Computed values

r2SCAN run on PdGa3 (space group P42/mnm) finished: net magnetic moment = 0.00 μB per atom